Computed values

pristine TiN (100) facet, Ge atom (bonded to 4 Cl) of intact adsorbed GeCl4, coverage 0.86 per nm² by RPBE ΔSCF on r2SCAN+rVV10 geometries (remark: not checked against measurements; partly dissociated, with a bond stretched by over 18%; a 3p hole stands in for the 3d one) -> XPS chemical shift of Ge 3d5/2 vs. Ge bonded to 4 Cl in GeCl4(g) (adsorbate-free surface work function added) -5.82 eV